CaTiVO5 in C2/c, #15
functional: r2SCAN+U
mean Ca Bader volume: 12.2 Å³
mean Ti Bader volume: 6.8 Å³
mean V Bader volume: 8.3 Å³
mean O Bader volume: 14.2 Å³